Computed values

compound, symmetry, system, functional, Seebeck coefficient at 900 K and a carrier concentration of 1e+18 cm⁻³ [μV K⁻¹], Seebeck coefficient at 900 K and a carrier concentration of 1e+19 cm⁻³ [μV K⁻¹], Seebeck coefficient at 900 K and a carrier concentration of 1e+20 cm⁻³ [μV K⁻¹]
Ag2MgS4Sn, I-4, electrons, r2SCAN + SOC, -446, -254, -101